DFT results

Task: estimate the r2SCAN+U result for MnTiO2F2 (I41md).
Answer: max. atomic moment 4.17 μ_B, μ0M 0.00 T and energy by which FM order is favored over the best competing order -3 meV per magnetic atom

Q: What does r2SCAN+rVV10 give for FeRuF6 (R-3)?
A: The max. atomic moment is 3.89 μ_B, the μ0M is 0.00 T and the energy by which FM order is favored over the best competing order is -10.3 meV per magnetic atom.

Q: What does r2SCAN+U give for MnScTiO4 (C2/c)?
A: The max. atomic moment is 4.07 μ_B, the μ0M is 0.00 T and the energy by which FM order is favored over the best competing order is -18 meV per magnetic atom.

Q: What does DFT (r2SCAN) give for Pb2TcO4 (P4_2/mbc)?
A: The max. atomic moment is 1.67 μ_B, the μ0M is 0.00 T and the energy by which FM order is favored over the best competing order is -41.5 meV per magnetic atom.

Q: What does DFT (r2SCAN) give for Cs3CoS3 (C2/c)?
A: The max. atomic moment is 2.49 μ_B, the μ0M is 0.00 T and the energy by which FM order is favored over the best competing order is -7.6 meV per magnetic atom.

Task: estimate the DFT (r2SCAN) result for Ta2Fe3Al (P6_3/mmc).
Answer: max. atomic moment 2.16 μ_B, μ0M 0.00 T, Fermi-level spin polarization magnitude 0.0 % and energy by which FM order is favored over the best competing order -21 meV per magnetic atom

Task: estimate the DFT (r2SCAN) result for Co4H (P-3m1).
Answer: max. atomic moment 1.95 μ_B, μ0M 1.79 T, Fermi-level spin polarization magnitude 65 % and energy by which FM order is favored over the best competing order 115 meV per magnetic atom

Q: What does r2SCAN+U+rVV10 give for Cs2MnPdBr6 (Fm-3m)?
A: The max. atomic moment is 4.37 μ_B, the μ0M is 0.12 T and the energy by which FM order is favored over the best competing order is 26 meV per magnetic atom.

Q: What does DFT (r2SCAN) give for GdAu2 (Cmcm)?
A: The max. atomic moment is 7.09 μ_B, the μ0M is 1.32 T, the Fermi-level spin polarization magnitude is 1 % and the energy by which FM order is favored over the best competing order is 8.2 meV per magnetic atom.

Q: What does DFT (r2SCAN) give for HgMn2O4 (I4_1/amd)?
A: The max. atomic moment is 3.25 μ_B, the μ0M is 0.00 T and the energy by which FM order is favored over the best competing order is -56 meV per magnetic atom.

Task: estimate the DFT (r2SCAN) result for Y5Mg3H6 (P4mm).
Answer: max. atomic moment 0.18 μ_B, μ0M 0.02 T, Fermi-level spin polarization magnitude 7 % and energy by which FM order is favored over the best competing order 0.0 meV per magnetic atom

Q: What does DFT (r2SCAN) give for HfMnPd2 (Fm-3m)?
A: The max. atomic moment is 4.25 μ_B, the μ0M is 0.81 T, the Fermi-level spin polarization magnitude is 4 % and the energy by which FM order is favored over the best competing order is 12 meV per magnetic atom.

Task: estimate the DFT (r2SCAN) result for Li3YCrN3 (R-3).
Answer: max. atomic moment 1.02 μ_B, μ0M 0.00 T and energy by which FM order is favored over the best competing order -261.7 meV per magnetic atom

Q: What does DFT (r2SCAN) give for Fe4Co5Ge3 (Imm2)?
A: The max. atomic moment is 3.00 μ_B, the μ0M is 1.44 T, the Fermi-level spin polarization magnitude is 93 % and the energy by which FM order is favored over the best competing order is 93 meV per magnetic atom.

Task: estimate the PBE+U result for Cu2Mn3O8 (C2/m).
Answer: max. atomic moment 2.84 μ_B, μ0M 0.59 T, Fermi-level spin polarization magnitude 99 % and energy by which FM order is favored over the best competing order 7 meV per magnetic atom

Q: What does DFT-PBE give for UBe2Ge2 (I4/mmm)?
A: The max. atomic moment is 1.98 μ_B, the μ0M is 0.34 T, the Fermi-level spin polarization magnitude is 70 % and the energy by which FM order is favored over the best competing order is 10 meV per magnetic atom.